Relaxed structures from a DFT study of P substituting for Si at the coincidence interface of tetragonal MoSi2(110) with O-terminated α-quartz SiO2(0001)

They can include metastable forms and reference structures, such as a clean host or a free molecule. Learned potentials proposed many of the starting structures, and made any amorphous part.

A slab (Mo47O84PSi128, net moment 1.7 μB), relaxed in r2SCAN with the first 48 atoms held:
260
Lattice="13.5521 0 0 6.7438 11.755 0 0 0 35.76" pbc="T T F"
Si 11.735 5.017 15.068
Si 16.52 6.663 15.313
Si 7.005 3.799 15.428
Si 12.997 10.16 15.391
Si 10.858 0.272 15.528
Si 2.146 1.629 15.549
O 11.549 3.495 15.582
Si 7.978 8.313 15.636
O 16.354 5.294 16.173
O 13.618 8.91 16.209
O 2.365 0.235 16.319
O 11.591 6.006 16.345
O 16.378 7.924 16.29
O 7.434 2.557 16.372
O 6.739 5.064 16.422
O 17.234 10.795 16.534
O 12.468 11.173 16.567
O 11.331 1.356 16.683
O 1.94 2.75 16.739
O 8.478 7.139 16.692
O 7.2 9.367 16.652
Si 11.523 3.014 17.177
Si 16.282 5.297 17.862
Si 13.972 9.064 17.891
Si 16.12 10.508 17.946
Si 11.7 5.409 17.984
Si 7.162 2.565 18.054
Si 7.144 5.148 18.103
Si 9.457 6.569 18.131
Si 7.121 10.484 18.069
Si 11.685 10.558 18.084
Mo 9.457 11.721 18.245
Si 2.705 2.8 18.276
Mo 13.926 4.008 18.313
Mo 7.139 7.89 18.349
Mo 16.287 7.909 18.286
Mo 18.447 11.67 18.331
Mo 7.171 0.005 18.384
Mo 4.936 3.928 18.43
Mo 9.439 3.941 18.351
Si 13.987 6.564 18.393
Mo 11.673 7.933 18.424
Si 9.317 1.348 18.528
Si 4.974 1.372 18.454
Si 4.962 6.47 18.463
Si 9.544 9.224 18.472
Si 18.451 9.164 18.571
Si 13.327 1.708 18.715
O 4.018 2.939 6.504
O 4.985 1.684 6.689
O 5.432 7.736 6.849
O 13.781 0.621 6.864
O 8.921 5.308 6.886
O 11.012 8.505 6.966
O 15.119 11.374 7.11
O 15.073 5.353 7.187
O 7.63 11.168 7.713
Si 4.433 2.476 7.997
O 8.367 6.202 8.111
O 17.596 9.542 8.066
O 11.452 7.614 8.236
O 15.632 4.369 8.333
Si 5.095 8.262 8.332
Si 9.086 4.775 8.404
O 16.237 9.175 8.43
Si 13.547 0.545 8.461
Si 10.58 8.975 8.452
Si 15.378 10.635 8.485
Si 14.601 5.573 8.723
O 5.467 3.34 8.871
O 3.417 1.698 8.966
O 8.161 3.584 8.966
O 9.077 8.889 8.962
O 12.121 0.21 9.079
O 10.515 4.703 9.113
O 6.397 8.834 9.108
O 13.121 5.208 9.18
O 11.346 10.196 9.183
O 4.346 7.207 9.311
O 14.043 10.125 9.265
O 14.308 1.577 9.437
O 16.227 11.608 9.484
O 15.196 6.769 9.618
Si 6.767 3.547 9.797
Si 7.783 8.754 9.908
Si 11.769 5.091 10.047
Si 2.24 1.771 10.06
Si 12.688 10.22 10.106
Si 10.925 0.046 10.151
Si 16.657 7.014 10.31
O 6.631 4.961 10.568
O 7.832 7.364 10.735
O 6.848 2.328 10.849
O 2.299 3.211 10.775
O 11.477 6.483 10.826
O 7.868 10.002 10.945
O 10.854 1.419 10.997
O 12.667 11.582 10.987
O 2.452 0.579 11.142
O 11.972 3.878 11.107
O 3.408 5.648 11.138
O 12.58 8.937 11.087
O 18 10.539 11.13
O 16.55 8.274 11.331
Si 7.288 6.073 11.529
Si 6.499 1.088 11.808
Si 2.721 4.362 11.815
Si 12.041 7.62 11.83
Si 11.324 2.638 11.918
Si 8.5 11.105 11.929
Si 17.297 9.47 12.123
O 8.595 5.428 12.245
O 14.881 4.821 12.503
O 7.883 0.681 12.562
O 6.134 6.498 12.577
O 13.294 7.01 12.641
O 10.002 3.184 12.689
O 3.802 3.752 12.84
O 10.806 8.069 12.797
O 7.252 11.659 12.805
O 5.363 1.556 12.877
O 12.453 2.072 12.941
O 9.651 10.467 12.881
O 16.197 10.279 13.006
O 18.444 8.817 13.079
Si 9.337 4.506 13.334
Si 14.187 5.936 13.437
Si 15.329 11.479 13.646
Si 13.248 0.924 13.745
Si 4.569 2.668 13.742
Si 5.539 7.471 13.715
Si 10.365 9.304 13.742
O 10.548 5.351 14.017
O 15.357 6.735 14.197
O 8.23 4.088 14.431
O 13.206 5.15 14.447
O 11.713 9.812 14.478
O 14.146 10.862 14.539
O 12.171 0.048 14.615
O 9.581 0.607 14.608
O 4.424 6.69 14.581
O 6.829 7.838 14.638
O 14.324 1.654 14.71
O 3.457 1.943 14.67
O 5.636 3.469 14.653
O 9.279 8.84 14.869
Mo 1.567 1.97 20.506
Si 8.337 3.291 20.512
Si 12.813 3.395 20.532
Si 6.067 4.568 20.542
Si 10.57 4.592 20.458
Si 15.075 4.617 20.504
Si 10.584 7.222 20.545
Si 15.121 7.237 20.522
Si 8.28 8.502 20.547
Si 12.826 8.548 20.523
Si 8.318 11.127 20.504
Si 12.835 11.111 20.515
Si 17.316 11.127 20.495
Si 8.297 0.643 20.618
Si 3.797 0.653 20.56
Mo 6.053 1.975 20.631
Mo 10.599 1.963 20.603
Si 3.815 3.316 20.575
Mo 3.803 5.919 20.62
Mo 8.319 5.918 20.556
Mo 12.837 5.933 20.569
Si 6.078 7.206 20.586
Si 17.304 8.513 20.624
Mo 6.065 9.82 20.628
Mo 10.552 9.836 20.64
Mo 15.091 9.822 20.622
Si 12.838 0.567 20.678
Mo 2.672 0.043 22.845
Si 4.949 1.333 22.82
Si 9.477 1.343 22.806
Si 13.993 1.355 22.823
Si 2.665 2.64 22.802
Si 7.189 2.632 22.842
Si 11.708 2.645 22.845
Mo 4.932 3.94 22.844
Mo 9.451 3.939 22.815
Mo 13.969 3.939 22.804
Si 7.2 5.254 22.803
Si 11.711 5.261 22.791
Si 16.22 5.255 22.83
Si 4.916 6.549 22.816
Si 9.426 6.547 22.784
Si 13.947 6.563 22.77
Mo 11.697 7.867 22.834
Mo 16.22 7.866 22.845
Si 9.441 9.175 22.82
Si 13.964 9.183 22.8
Si 18.489 9.175 22.835
Si 11.699 10.479 22.849
Si 16.202 10.468 22.81
Mo 7.205 0.031 22.869
Mo 11.726 0.03 22.852
Mo 7.18 7.865 22.856
Si 7.179 10.462 22.86
Si 10.547 4.594 25.036
Si 15.103 7.24 25.02
Si 3.789 0.653 25.079
Si 8.326 0.683 25.135
Si 12.842 0.691 25.083
Mo 1.558 2 25.075
Mo 6.053 1.976 25.122
Mo 10.603 2.01 25.118
Si 3.808 3.298 25.13
Si 8.322 3.299 25.07
Si 6.032 4.583 25.092
Si 15.085 4.602 25.094
Mo 3.78 5.901 25.062
Mo 8.312 5.895 25.074
Mo 12.848 5.912 25.058
Si 6.053 7.2 25.12
Si 10.586 7.221 25.075
Si 8.311 8.483 25.113
Si 12.822 8.522 25.094
Si 17.387 8.533 25.102
Mo 6.037 9.818 25.12
Mo 10.562 9.816 25.088
Mo 15.094 9.827 25.084
Si 8.299 11.119 25.119
Si 17.358 11.139 25.086
Si 12.815 3.306 25.188
Si 12.839 11.133 25.153
Si 13.932 1.541 27.23
Si 11.64 5.231 27.176
Mo 16.271 7.971 27.223
Mo 7.221 0.046 27.322
Mo 11.765 0.086 27.283
Si 2.703 2.463 27.346
Si 7.221 2.674 27.333
Mo 4.909 3.893 27.326
Mo 9.47 3.974 27.255
Si 7.115 5.175 27.305
Si 9.493 6.588 27.329
Si 14.009 6.668 27.255
Mo 7.155 7.753 27.302
Mo 11.743 7.814 27.282
Si 16.248 10.66 27.275
Mo 9.339 11.715 27.305
Si 4.879 1.176 27.358
Si 9.513 1.413 27.432
Mo 13.957 4.068 27.351
Si 16.271 5.446 27.358
Si 4.915 6.552 27.363
Si 9.501 9.124 27.364
Si 13.979 9.242 27.384
Si 7.166 10.228 27.354
Si 11.634 10.406 27.388
Mo 11.713 2.693 27.811
Mo 18.388 9.167 27.792
Si 0.394 0.095 29.045
P 6.014 1.985 29.091
Si 2.651 3.941 29.092
Si 12.798 5.812 29.127
Si 8.307 5.882 29.182
Si 15.634 9.438 29.239

A slab (Mo47O84PSi128, net moment 1.7 μB), relaxed in r2SCAN with the first 48 atoms held:
260
Lattice="13.5521 0 0 6.7438 11.755 0 0 0 35.76" pbc="T T F"
Si 11.735 5.017 15.068
Si 16.52 6.663 15.313
Si 7.005 3.799 15.428
Si 12.997 10.16 15.391
Si 10.858 0.272 15.528
Si 2.146 1.629 15.549
O 11.549 3.495 15.582
Si 7.978 8.313 15.636
O 16.354 5.294 16.173
O 13.618 8.91 16.209
O 2.365 0.235 16.319
O 11.591 6.006 16.345
O 16.378 7.924 16.29
O 7.434 2.557 16.372
O 6.739 5.064 16.422
O 17.234 10.795 16.534
O 12.468 11.173 16.567
O 11.331 1.356 16.683
O 1.94 2.75 16.739
O 8.478 7.139 16.692
O 7.2 9.367 16.652
Si 11.523 3.014 17.177
Si 16.282 5.297 17.862
Si 13.972 9.064 17.891
Si 16.12 10.508 17.946
Si 11.7 5.409 17.984
Si 7.162 2.565 18.054
Si 7.144 5.148 18.103
Si 9.457 6.569 18.131
Si 7.121 10.484 18.069
Si 11.685 10.558 18.084
Mo 9.457 11.721 18.245
Si 2.705 2.8 18.276
Mo 13.926 4.008 18.313
Mo 7.139 7.89 18.349
Mo 16.287 7.909 18.286
Mo 18.447 11.67 18.331
Mo 7.171 0.005 18.384
Mo 4.936 3.928 18.43
Mo 9.439 3.941 18.351
Si 13.987 6.564 18.393
Mo 11.673 7.933 18.424
Si 9.317 1.348 18.528
Si 4.974 1.372 18.454
Si 4.962 6.47 18.463
Si 9.544 9.224 18.472
Si 18.451 9.164 18.571
Si 13.327 1.708 18.715
O 4.018 2.941 6.503
O 4.984 1.685 6.689
O 13.776 0.626 6.863
O 8.918 5.312 6.889
O 5.434 7.74 6.851
O 11.011 8.508 6.967
O 15.122 11.382 7.111
O 15.075 5.354 7.188
O 7.622 11.169 7.709
Si 4.433 2.479 7.996
O 8.367 6.204 8.117
O 17.593 9.544 8.063
O 11.449 7.616 8.237
O 15.635 4.369 8.333
Si 5.093 8.266 8.332
Si 9.087 4.776 8.405
O 16.234 9.177 8.426
Si 13.544 0.547 8.461
Si 10.576 8.976 8.454
Si 15.377 10.638 8.484
Si 14.602 5.573 8.723
O 5.468 3.342 8.87
O 3.417 1.701 8.966
O 8.162 3.584 8.967
O 9.072 8.892 8.959
O 12.117 0.214 9.079
O 10.517 4.702 9.112
O 6.392 8.841 9.112
O 13.123 5.206 9.18
O 11.342 10.196 9.187
O 4.345 7.21 9.311
O 14.039 10.127 9.258
O 14.308 1.576 9.436
O 16.225 11.608 9.487
O 15.196 6.769 9.618
Si 6.767 3.547 9.797
Si 7.781 8.756 9.908
Si 11.77 5.09 10.046
Si 2.24 1.773 10.06
Si 12.688 10.22 10.105
Si 10.924 0.048 10.153
Si 16.658 7.015 10.311
O 6.631 4.96 10.569
O 7.829 7.364 10.733
O 6.847 2.327 10.847
O 2.297 3.212 10.775
O 11.478 6.482 10.825
O 7.87 10.002 10.948
O 10.852 1.418 11
O 12.668 11.58 10.989
O 2.452 0.581 11.142
O 11.973 3.877 11.106
O 3.41 5.649 11.138
O 12.585 8.934 11.084
O 18.001 10.54 11.129
O 16.55 8.275 11.331
Si 7.287 6.074 11.529
Si 6.499 1.087 11.809
Si 2.721 4.363 11.815
Si 12.042 7.62 11.829
Si 11.324 2.639 11.919
Si 8.501 11.107 11.931
Si 17.297 9.471 12.123
O 8.595 5.431 12.245
O 14.881 4.822 12.503
O 7.883 0.682 12.562
O 6.133 6.499 12.576
O 13.293 7.01 12.642
O 10.002 3.187 12.688
O 3.801 3.752 12.841
O 10.806 8.072 12.793
O 7.252 11.661 12.805
O 5.363 1.557 12.876
O 12.452 2.074 12.943
O 9.651 10.47 12.883
O 16.198 10.28 13.006
O 18.444 8.818 13.078
Si 9.337 4.508 13.334
Si 14.187 5.937 13.438
Si 15.329 11.479 13.646
Si 13.248 0.925 13.745
Si 4.569 2.668 13.742
Si 5.538 7.471 13.715
Si 10.365 9.305 13.742
O 10.548 5.353 14.018
O 15.357 6.735 14.197
O 8.23 4.089 14.431
O 13.206 5.15 14.447
O 11.713 9.811 14.478
O 14.145 10.862 14.539
O 12.171 0.048 14.615
O 9.581 0.608 14.608
O 4.424 6.691 14.581
O 6.829 7.838 14.638
O 14.324 1.654 14.71
O 3.457 1.943 14.67
O 5.636 3.469 14.653
O 9.278 8.838 14.867
Mo 1.566 1.972 20.506
Si 8.338 3.291 20.511
Si 12.813 3.397 20.528
Si 6.067 4.567 20.541
Si 10.572 4.592 20.459
Si 15.078 4.619 20.501
Si 10.585 7.222 20.541
Si 15.122 7.238 20.526
Si 8.279 8.502 20.544
Si 12.83 8.549 20.523
Si 8.316 11.128 20.5
Si 12.838 11.111 20.516
Si 17.315 11.125 20.499
Si 8.299 0.642 20.62
Si 3.797 0.654 20.555
Mo 6.056 1.974 20.628
Mo 10.598 1.961 20.605
Si 3.816 3.318 20.573
Mo 3.802 5.924 20.622
Mo 8.318 5.917 20.552
Mo 12.839 5.936 20.572
Si 6.076 7.207 20.585
Si 17.302 8.513 20.632
Mo 6.062 9.82 20.629
Mo 10.554 9.837 20.637
Mo 15.095 9.82 20.632
Si 12.834 0.567 20.681
Mo 2.672 0.043 22.835
Si 4.95 1.335 22.81
Si 9.478 1.341 22.817
Si 13.991 1.353 22.823
Si 2.667 2.643 22.798
Si 7.191 2.631 22.835
Si 11.706 2.643 22.836
Mo 4.931 3.943 22.837
Mo 9.457 3.941 22.811
Mo 13.97 3.943 22.798
Si 7.201 5.254 22.796
Si 11.714 5.264 22.799
Si 16.227 5.258 22.836
Si 4.917 6.549 22.819
Si 9.427 6.545 22.773
Si 13.955 6.567 22.78
Mo 11.699 7.867 22.826
Si 9.44 9.174 22.81
Si 13.969 9.185 22.816
Si 18.485 9.174 22.846
Si 7.177 10.46 22.848
Si 11.701 10.481 22.843
Si 16.201 10.47 22.825
Mo 7.21 0.029 22.874
Mo 11.723 0.027 22.863
Mo 7.178 7.864 22.851
Mo 16.219 7.867 22.873
Si 10.566 4.587 25.047
Si 3.792 0.655 25.068
Si 12.83 0.683 25.093
Mo 1.566 1.988 25.061
Mo 6.052 1.985 25.099
Mo 10.6 2.006 25.118
Si 3.815 3.291 25.137
Si 8.335 3.306 25.061
Si 12.818 3.292 25.135
Si 6.04 4.569 25.079
Si 15.103 4.612 25.057
Mo 3.796 5.888 25.086
Mo 8.317 5.887 25.059
Mo 12.856 5.904 25.062
Si 6.047 7.194 25.125
Si 10.582 7.22 25.05
Si 15.096 7.241 25.1
Si 8.308 8.483 25.093
Si 12.81 8.514 25.069
Si 17.353 8.52 25.125
Mo 6.033 9.813 25.124
Mo 10.556 9.823 25.066
Mo 15.077 9.845 25.13
Si 8.295 11.12 25.104
Si 17.351 11.138 25.126
Si 8.329 0.691 25.151
Si 12.831 11.143 25.155
Si 13.912 1.514 27.195
Mo 13.99 3.992 27.248
Si 11.66 5.282 27.204
Mo 11.691 7.847 27.22
Mo 7.213 0.073 27.346
Si 4.895 1.178 27.311
Si 7.267 2.636 27.254
Mo 9.471 3.993 27.271
Si 7.112 5.195 27.263
Si 16.197 5.477 27.342
Si 9.471 6.599 27.298
Mo 7.166 7.75 27.274
Mo 16.231 7.997 27.282
Si 9.487 9.12 27.341
Mo 9.339 11.719 27.283
Mo 11.802 0.055 27.351
Si 9.587 1.411 27.439
Si 2.669 2.461 27.357
Mo 4.927 3.861 27.383
Si 4.885 6.536 27.435
Si 13.899 6.566 27.442
Si 13.838 9.191 27.354
Si 7.234 10.216 27.372
Si 11.601 10.416 27.372
Si 16.238 10.637 27.404
Mo 18.443 9.184 27.57
Mo 11.752 2.804 27.927
Si 0.408 0.1 29.04
Si 5.976 2.155 29.144
Si 2.651 3.974 29.075
P 15.07 9.719 29.119
Si 8.377 5.71 29.157
Si 12.825 5.035 29.282

A slab (Mo47O84PSi128, net moment 1.7 μB), relaxed in r2SCAN with the first 48 atoms held:
260
Lattice="13.5521 0 0 6.7438 11.755 0 0 0 35.76" pbc="T T F"
Si 11.735 5.017 15.068
Si 16.52 6.663 15.313
Si 7.005 3.799 15.428
Si 12.997 10.16 15.391
Si 10.858 0.272 15.528
Si 2.146 1.629 15.549
O 11.549 3.495 15.582
Si 7.978 8.313 15.636
O 16.354 5.294 16.173
O 13.618 8.91 16.209
O 2.365 0.235 16.319
O 11.591 6.006 16.345
O 16.378 7.924 16.29
O 7.434 2.557 16.372
O 6.739 5.064 16.422
O 17.234 10.795 16.534
O 12.468 11.173 16.567
O 11.331 1.356 16.683
O 1.94 2.75 16.739
O 8.478 7.139 16.692
O 7.2 9.367 16.652
Si 11.523 3.014 17.177
Si 16.282 5.297 17.862
Si 13.972 9.064 17.891
Si 16.12 10.508 17.946
Si 11.7 5.409 17.984
Si 7.162 2.565 18.054
Si 7.144 5.148 18.103
Si 9.457 6.569 18.131
Si 7.121 10.484 18.069
Si 11.685 10.558 18.084
Mo 9.457 11.721 18.245
Si 2.705 2.8 18.276
Mo 13.926 4.008 18.313
Mo 7.139 7.89 18.349
Mo 16.287 7.909 18.286
Mo 18.447 11.67 18.331
Mo 7.171 0.005 18.384
Mo 4.936 3.928 18.43
Mo 9.439 3.941 18.351
Si 13.987 6.564 18.393
Mo 11.673 7.933 18.424
Si 9.317 1.348 18.528
Si 4.974 1.372 18.454
Si 4.962 6.47 18.463
Si 9.544 9.224 18.472
Si 18.451 9.164 18.571
Si 13.327 1.708 18.715
O 4.015 2.943 6.504
O 4.982 1.687 6.688
O 5.431 7.737 6.85
O 13.778 0.624 6.863
O 8.92 5.312 6.886
O 11.012 8.504 6.966
O 15.115 11.375 7.111
O 15.074 5.351 7.188
O 7.628 11.17 7.71
Si 4.433 2.48 7.996
O 8.366 6.205 8.112
O 17.596 9.544 8.065
O 11.452 7.615 8.237
O 15.633 4.368 8.335
Si 5.095 8.264 8.332
Si 9.087 4.778 8.403
O 16.237 9.176 8.43
Si 13.546 0.547 8.461
Si 10.58 8.976 8.452
Si 15.377 10.636 8.486
Si 14.602 5.573 8.723
O 5.468 3.343 8.868
O 3.418 1.703 8.967
O 8.162 3.587 8.966
O 9.077 8.892 8.962
O 12.121 0.212 9.08
O 10.517 4.705 9.111
O 6.398 8.837 9.106
O 13.122 5.209 9.181
O 11.347 10.197 9.181
O 4.348 7.21 9.313
O 14.044 10.125 9.268
O 14.308 1.577 9.436
O 16.227 11.611 9.482
O 15.197 6.77 9.616
Si 6.768 3.547 9.796
Si 7.783 8.754 9.907
Si 11.769 5.091 10.047
Si 2.24 1.772 10.06
Si 12.688 10.221 10.106
Si 10.925 0.046 10.151
Si 16.658 7.014 10.31
O 6.63 4.959 10.57
O 7.83 7.362 10.732
O 6.849 2.326 10.844
O 2.296 3.208 10.779
O 11.478 6.481 10.829
O 7.869 9.999 10.948
O 10.854 1.416 11.001
O 12.666 11.581 10.989
O 2.452 0.577 11.139
O 11.971 3.876 11.104
O 3.409 5.646 11.134
O 12.577 8.937 11.086
O 17.999 10.537 11.127
O 16.55 8.271 11.334
Si 7.287 6.074 11.529
Si 6.497 1.089 11.807
Si 2.718 4.364 11.816
Si 12.039 7.621 11.832
Si 11.323 2.638 11.919
Si 8.499 11.106 11.929
Si 17.296 9.47 12.123
O 8.594 5.43 12.246
O 14.877 4.828 12.497
O 7.88 0.684 12.564
O 6.132 6.5 12.576
O 13.29 7.016 12.647
O 10.001 3.186 12.687
O 3.794 3.757 12.848
O 10.802 8.071 12.795
O 7.25 11.662 12.802
O 5.359 1.563 12.871
O 12.451 2.075 12.944
O 9.649 10.47 12.884
O 16.196 10.281 13.003
O 18.443 8.819 13.08
Si 9.337 4.508 13.334
Si 14.185 5.939 13.437
Si 15.328 11.48 13.645
Si 13.248 0.926 13.744
Si 4.567 2.67 13.743
Si 5.538 7.472 13.715
Si 10.364 9.306 13.743
O 10.549 5.351 14.017
O 15.358 6.734 14.196
O 8.23 4.089 14.432
O 13.206 5.15 14.447
O 11.713 9.812 14.478
O 14.146 10.862 14.54
O 12.171 0.049 14.615
O 9.581 0.608 14.608
O 4.425 6.691 14.582
O 6.83 7.838 14.637
O 14.325 1.654 14.709
O 3.459 1.942 14.672
O 5.637 3.469 14.652
O 9.279 8.84 14.87
Mo 1.566 1.971 20.507
Si 8.338 3.291 20.511
Si 12.813 3.397 20.527
Si 6.067 4.568 20.541
Si 10.571 4.593 20.458
Si 15.078 4.618 20.499
Si 10.585 7.222 20.544
Si 15.122 7.238 20.526
Si 8.279 8.502 20.546
Si 12.828 8.548 20.522
Si 8.317 11.127 20.503
Si 12.835 11.11 20.512
Si 17.314 11.125 20.495
Si 8.297 0.641 20.619
Si 3.796 0.653 20.557
Mo 6.054 1.974 20.629
Mo 10.598 1.962 20.605
Si 3.816 3.317 20.573
Mo 3.803 5.922 20.621
Mo 8.319 5.916 20.556
Mo 12.838 5.935 20.573
Si 6.077 7.207 20.586
Si 17.302 8.513 20.63
Mo 6.062 9.82 20.632
Mo 10.552 9.836 20.641
Mo 15.093 9.821 20.626
Si 12.836 0.566 20.677
Mo 2.672 0.043 22.841
Si 4.95 1.332 22.813
Si 9.479 1.343 22.812
Si 13.993 1.351 22.818
Si 2.667 2.64 22.797
Si 7.19 2.631 22.834
Si 11.711 2.647 22.826
Mo 4.932 3.942 22.84
Mo 9.459 3.938 22.816
Mo 13.969 3.941 22.801
Si 7.201 5.255 22.797
Si 11.714 5.265 22.802
Si 16.225 5.258 22.829
Si 9.427 6.547 22.779
Si 4.915 6.55 22.817
Si 13.952 6.566 22.778
Mo 11.699 7.867 22.832
Si 9.44 9.175 22.817
Si 13.964 9.181 22.805
Si 18.487 9.173 22.848
Si 11.699 10.479 22.849
Si 16.2 10.465 22.815
Mo 7.208 0.028 22.87
Mo 11.724 0.035 22.859
Mo 7.179 7.864 22.855
Mo 16.218 7.866 22.863
Si 7.177 10.459 22.86
Si 3.794 0.652 25.081
Si 8.32 0.687 25.116
Si 12.838 0.681 25.083
Mo 1.56 1.985 25.065
Mo 6.058 1.978 25.104
Mo 10.587 2.002 25.146
Si 3.814 3.289 25.131
Si 8.324 3.307 25.06
Si 12.821 3.297 25.139
Si 6.034 4.573 25.077
Si 10.559 4.591 25.05
Si 15.102 4.606 25.056
Mo 3.788 5.893 25.072
Mo 8.315 5.892 25.068
Mo 12.854 5.901 25.067
Si 6.047 7.199 25.123
Si 10.586 7.226 25.062
Si 15.091 7.233 25.069
Si 8.306 8.484 25.108
Si 12.82 8.517 25.092
Si 17.375 8.527 25.135
Mo 6.034 9.814 25.132
Mo 10.557 9.822 25.077
Mo 15.085 9.832 25.105
Si 8.296 11.113 25.117
Si 17.363 11.13 25.085
Si 12.839 11.139 25.163
Si 13.892 1.506 27.202
Si 11.643 5.284 27.212
Mo 11.707 7.854 27.235
Mo 7.248 0.08 27.343
Mo 11.756 0.07 27.287
Si 4.896 1.184 27.34
Si 2.681 2.452 27.348
Si 7.209 2.707 27.275
Mo 9.456 3.978 27.257
Mo 13.996 3.996 27.26
Si 7.1 5.201 27.26
Si 16.221 5.455 27.333
Si 9.478 6.605 27.305
Mo 7.149 7.748 27.295
Mo 16.245 7.978 27.266
Si 16.254 10.637 27.267
Mo 9.346 11.713 27.292
P 9.689 1.476 27.438
Mo 4.91 3.878 27.353
Si 4.89 6.547 27.389
Si 13.915 6.582 27.432
Si 9.483 9.129 27.354
Si 13.925 9.242 27.38
Si 7.18 10.223 27.389
Si 11.635 10.421 27.375
Mo 18.398 9.176 27.775
Mo 11.8 2.836 27.981
Si 0.415 0.109 29.054
Si 2.656 3.954 29.068
Si 8.369 5.719 29.148
Si 6.057 2.045 29.171
Si 15.518 9.517 29.226
Si 12.847 5.143 29.269
